| crystal | symmetry | system | functional | remark | result |
|---|---|---|---|---|---|
| TaNbAgS4 | P3m1 | sheet, 1 layer | r²SCAN+D3(BJ) | - | DOS near EF (about ±0.2 eV) 0.361 states/eV per atom |
| Ni2Fe3Mn2 | C2/m, monoclinic | (1 0 0) slab, t_film = 9.9 Å | SCAN+rVV10 | not the ground state | DOS near EF (about ±0.2 eV) 0.954 states/eV per atom; DOS spin polarization near EF -32.02 %; maximum local spin moment 3.255 Bohr magnetons |
| RhIrTi4 | P4/mmm, tetragonal | (1 0 1) slab, t_film = 5.8 Å | DFT (PBEsol) | - | DOS near EF (about ±0.2 eV) 1.063 states/eV per atom |
| Nb2Se | - | (100) film, about 14 Å thick | DFT (PBEsol) | - | DOS near EF (about ±0.2 eV) 0.527 states/eV per atom |
| Mn5Si | P4/mmm | - | DFT (PBEsol) | - | DOS near EF (about ±0.2 eV) 1.097 states/eV per atom; DOS spin polarization near EF 42.99 %; Voigt–Reuss–Hill shear modulus 128.6 GPa; polycrystalline Young's modulus (Hill) 332.6 GPa; second-order elastic constant C11 404.9 GPa; second-order elastic constant C12 175.2 GPa |
| Pt3Ti | I4/mmm, tetragonal | (1 0 0) slab, t_film = 9.7 Å | HSE06 hybrid DFT | - | DOS near EF (about ±0.2 eV) 0.439 states/eV per atom |
| YPd2Ga | - | (100) film, about 7 Å thick, with Al for the outermost Ga | DFT-LDA | - | DOS near EF (about ±0.2 eV) 0.642 states/eV per atom |
| SnZrTe4 | P2/m, monoclinic | 2D slab, 1-layer | HISS | doubtful | DOS near EF (about ±0.2 eV) 0.174 states/eV per atom |